First-principles data

Q: What does r2SCAN shifted to the HSE06 gap give for monoclinic NaLi₃Ce₂Se₆ (C2/m, monoclinic)?
A: The calculated onset above band gap is 0.10 eV, the onset of direct absorption at 10 per μm is 1.88 eV, the direct absorption at 589 nm is 16 per μm and the efficiency of an ideal solar cell 0.5 μm thick by direct absorption is 29.1 %.

Task: estimate the r2SCAN result for tetragonal Sc₅IrPt₂In₂ (P4/mbm, tetragonal).
Answer: states at the Fermi level 0.63 per eV per atom